Calculated properties

## VTlF$_8$ (space group Amm2), +2% uniaxial strain along [001], other dimensions held
r2SCAN results
mean electron mass: 0.55 electron masses